DFT results

In2SnSe (space group I-42d) was studied in r2SCAN (remark: without LO-TO splitting), where its highest optical phonon frequency at Γ equals 195 cm⁻¹.
Within PBEsol, orthorhombic TaRuAgNi (space group #47) (remark: without LO-TO splitting) is found to have a highest optical phonon frequency at Γ of 245 cm⁻¹.